PdIr3GeSi3 (space group Pm) was studied in DFT (PBEsol), where its mean density of states in a window of roughly ±0.2 eV centred on E_F equals 0.236 states/eV per atom. hexagonal nickel(II) telluride ((0001) in-plane biaxial strain of -1.5%, no out-of-plane cell relaxation) was studied in PW91, where its mean density of states in a window of roughly ±0.2 eV centred on E_F equals 0.608 states/eV per atom, its ΔE vs. the undeformed cell equals 6.886 meV per atom and its average in-plane normal stress (+ tensile, − compressive) equals -3.954 GPa.